Calculations on an O atom (bonded to 1 In, 1 Ga and 1 Zn; to 2 In and 1 Ga without the defect; 3.28 Å from the defect) at an O vacancy holding one H (charge -1; as H on metal; the missing O was bonded to 1 In and 3 Zn; nearest metals Zn at 1.7 Å, Zn at 1.9 Å, Zn at 2.6 Å, In at 3.1 Å and Ga at 3.3 Å) in a-InGaZnO4 with DFT-r2SCAN (remark: not checked against measurements; a learned potential made the glass; metals trap two of the electrons, and in HSE06 such forms are almost never as stable as charge +1; without the cell's charged background, about 0.2 eV higher per unit of positive charge; with the core hole its sign may differ) yield an initial-state O 1s core-level binding energy shift relative to the O average in the defect-free film of -0.52 eV and a defect-induced initial-state shift in the O 1s binding energy of the same atom of -0.55 eV.
With DFT-r2SCAN, we obtain for an O atom (bonded to 3 In and 1 Ga; 3.32 Å from the defect) at an O vacancy holding one H (charge -1; as H on metal; the missing O was bonded to 2 In and 2 Ga; nearest metals Ga at 1.8 Å, Ga at 2.2 Å, In at 2.3 Å, In at 2.3 Å and Ga at 3.4 Å) in non-crystalline In–Ga–Zn oxide with [In]:[Ga]:[Zn] = 4:1:1 (remark: not checked against measurements; a learned potential made the glass; the structure isn't a minimum in HSE06; it may ionize in a larger cell; metals trap two of the electrons, and in HSE06 such forms are almost never as stable as charge +1; without the cell's charged background, about 0.2 eV higher per unit of positive charge; with the core hole its sign may differ) an initial-state O 1s core-level binding energy shift relative to the O average in the defect-free film of 0.23 eV and a defect-induced initial-state shift in the O 1s binding energy of the same atom of -0.07 eV.
Calculations on an O atom (bonded to 2 In and 2 Zn; 2.77 Å from the defect) at interstitial H (charge +1; as a hydroxyl; nearest metals Zn at 2.6 Å, Zn at 2.6 Å, In at 2.6 Å, Zn at 2.8 Å and Zn at 2.8 Å) in non-crystalline In–Ga–Zn oxide with [In]:[Ga]:[Zn] = 5:1:6 with DFT-r2SCAN (remark: not checked against measurements; a learned potential made the glass; includes a lasting rearrangement of the glass; without the cell's charged background, about 0.2 eV higher per unit of positive charge; with the core hole its sign may differ) yield an initial-state O 1s core-level binding energy shift relative to the O average in the defect-free film of 0.13 eV and a defect-induced initial-state shift in the O 1s binding energy of the same atom of -0.01 eV.
Calculations on an O atom (bonded to 4 In; 3.05 Å from the defect) at an O vacancy holding one H (charge +1; as H on metal; the missing O was bonded to 2 In and 1 Ga; nearest metals Ga at 1.6 Å, In at 2.2 Å, In at 2.6 Å, In at 3.2 Å and In at 3.6 Å) in non-crystalline In–Ga–Zn oxide with [In]:[Ga]:[Zn] = 3:1:1 with DFT-r2SCAN (remark: not checked against measurements; a learned potential made the glass; without the cell's charged background, about 0.2 eV higher per unit of positive charge; with the core hole its sign may differ) yield an initial-state O 1s core-level binding energy shift relative to the O average in the defect-free film of -0.25 eV and a defect-induced initial-state shift in the O 1s binding energy of the same atom of 0.00 eV.
With DFT-r2SCAN, we obtain for an O atom (bonded to 4 In; 2.51 Å from the defect) at interstitial H (charge +1; as a hydroxyl; nearest metals Zn at 2.3 Å, In at 2.6 Å, In at 2.7 Å, In at 2.9 Å and In at 2.9 Å) in non-crystalline In–Ga–Zn oxide with [In]:[Ga]:[Zn] = 2:1:1 (remark: not checked against measurements; a learned potential made the glass; without the cell's charged background, about 0.2 eV higher per unit of positive charge; with the core hole its sign may differ) an initial-state O 1s core-level binding energy shift relative to the O average in the defect-free film of -0.02 eV and a defect-induced initial-state shift in the O 1s binding energy of the same atom of 0.12 eV.
Calculations on an O atom (bonded to 4 In; 2.73 Å from the defect) at interstitial H (charge +1; as a hydroxyl; nearest metals In at 2.5 Å, In at 2.5 Å, In at 2.7 Å, In at 2.8 Å and In at 2.9 Å) in amorphous In2O3 with DFT-r2SCAN (remark: not checked against measurements; a learned potential made the glass; without the cell's charged background, about 0.2 eV higher per unit of positive charge; with the core hole its sign may differ) yield an initial-state O 1s core-level binding energy shift relative to the O average in the defect-free film of 0.21 eV and a defect-induced initial-state shift in the O 1s binding energy of the same atom of 0.18 eV.
With DFT-r2SCAN, we obtain for an O atom (bonded to 1 In and 2 Ga; to 2 In and 2 Ga without the defect; 2.27 Å from the defect) at an O vacancy (charge +2; the missing O was bonded to 1 In and 2 Ga; nearest metals Ga at 1.8 Å, In at 2.3 Å, Ga at 2.7 Å, Ga at 2.8 Å and In at 3.2 Å) in amorphous oxide of In and Ga in the atomic ratio 1:1 (remark: not checked against measurements; a learned potential made the glass; includes a lasting rearrangement of the glass; without the cell's charged background, about 0.2 eV higher per unit of positive charge; with the core hole its sign may differ) an initial-state O 1s core-level binding energy shift relative to the O average in the defect-free film of 0.21 eV and a defect-induced initial-state shift in the O 1s binding energy of the same atom of 0.07 eV.
Calculations on an O atom (bonded to 2 In and 2 Zn; 3.28 Å from the defect) at interstitial H (charge -1; as a hydroxyl; nearest metals Zn at 2.5 Å, Zn at 2.6 Å, Zn at 2.6 Å, In at 2.9 Å and In at 2.9 Å) in amorphous In-Ga-Zn oxide (In:Ga:Zn = 5:1:3) with DFT-r2SCAN (remark: not checked against measurements; a learned potential made the glass; metals trap two of the electrons, and in HSE06 such forms are almost never as stable as charge +1; includes a lasting rearrangement of the glass; without the cell's charged background, about 0.2 eV higher per unit of positive charge; with the core hole its sign may differ) yield an initial-state O 1s core-level binding energy shift relative to the O average in the defect-free film of -0.06 eV and a defect-induced initial-state shift in the O 1s binding energy of the same atom of -0.06 eV.